Gd2S3-type Sc2O3 (Pnma), neutral Sc vacancy, site 4c at 0.18 0.25 0.2, Sc-rich by r2SCAN -> defect formation energy without geometry optimisation 14.49 eV
BaCu2Si2O7 (No. 62), (011) slab, outermost layer O, subsurface O and Si, from the bulk band edges by r2SCAN -> electron affinity χ 4.55 eV